Compound, Symmetry, System, Method, Remark, Result
protonolysis channel of the gas-phase Ga(CH₃)₃ + HN(CH₃)₂ reaction leading to Ga(N(CH₃)₂)(CH₃)₂ + CH₄, -, -, transition-state theory with Eckart tunneling on r2SCAN-D4//ωB97X-D3(BJ), the same calculation in ωB97M-V missed its lab check on rates, log10 k_HPL at 100 °C (k in cm³/molecule/s) -19.5; log10 k_HPL at 200 °C (k in cm³/molecule/s) -18.5; log10 k_HPL at 300 °C (k in cm³/molecule/s) -17.8; log10 k_HPL at 400 °C (k in cm³/molecule/s) -17.3
amorphous oxide of In and Ga in the atomic ratio 1:5, -, "O atom (bonded to 1 In and 2 Ga; 3.66 Å from the defect) at interstitial H (charge +1; as a hydroxyl; nearest metals Ga at 2.3 Å, Ga at 2.5 Å, Ga at 2.7 Å, In at 2.9 Å and In at 3.1 Å)", HSE06 on r2SCAN geometries, such values missed their lab check; a learned potential made the glass, nuclear quadrupole coupling constant C_Q of ¹⁷O 5.39 MHz
gas-phase oxidative addition MoHCp(CO)2 + CH4 → MoH2(CH3)Cp(CO)2, -, -, transition-state theory with Eckart tunneling on PBE0-D3(BJ)//ωB97X-D3(BJ), the same calculation in ωB97M-V missed its lab check on rates; may be far slower at low pressure, log10 k_HPL at 100 °C (k in cm³/molecule/s) -13.8; log10 k_HPL at 200 °C (k in cm³/molecule/s) -13.7; log10 k_HPL at 300 °C (k in cm³/molecule/s) -13.6; log10 k_HPL at 400 °C (k in cm³/molecule/s) -13.5
"C54-type TiSi₂(001), clean and reconstructed, after Br adsorption at 11.5 nm⁻²", -, "removal of one surface atom as TiBr4(g), surface unit cell of 1.57 nm²", rev-vdW-DF2//r2SCAN+rVV10, "not checked against measurements; a rebuilt layer, which a real surface needn't reach; an upper bound", "energy of removal at the most favourable site found, using surface ligands where any are needed 0.34 eV"
Si–Si scission by aqueous NH₄⁺/HF₂⁻ in SiH₂F-SiH₃ (Si cluster model), -, "reactants plus 3 explicit H2O, preformed etchant complex conc. 1 M, associative mechanism", PBE0-D3(BJ)/SMD//B3LYP-D4, this method missed its lab check, Gibbs energy of activation at 25 °C taken as the largest increase from the reactants or any preceding minimum 75.6 kJ/mol; per-bond log10 TST rate (rate in s⁻¹) for 1 M preassociated etchant at T = 25 °C -0.4
4H-SiC(0001):OH (1 OH per top Si), -, "band of the Si-O stretch of OH bonded to Si (the lower in wavenumber of 2 such; 8 modes per cell) at the reacting site before the step O-H* + MoO2Cl2 → O-MoO2Cl* + HCl, 1.0 nm² supercell", DFT-PBEsol, not checked against measurements; an idealized termination, IR intensity per cell from the dynamic dipole normal to the surface 0.9 km/mol
rutile tin dioxide, P4₂/mnm, "Al_Sn–Zn_Sn pair, charge -2, spin 1/2, about Cs symmetry, nucleus: Al with 6 O at 1.88 to 2.01 Å, part of the defect, 2.01 Å from the atom with the most spin", DD-PBE0 on HSE06 geometries, the isotropic part lacks core polarization, a_iso(²⁷Al) -16.9 MHz; ²⁷Al anisotropic hyperfine constant b (A∥ = a + 2b) 1.06 MHz
m-hafnium oxide, -, "Sn_Hf–Hᵢ pair, M_tot = 1 μ_B at q = -2, M_tot = 0 μ_B at q = -3", DFT-HSE06, "one charge is never the lowest (negative U); the pair isn't bound at some charges; such barriers missed their lab check, and real ones can be far lower", classical barrier for electron capture at charge state -2 (configuration-coordinate diagram) 0.01 eV; Marcus barrier for electron capture in charge state -2 0.00 eV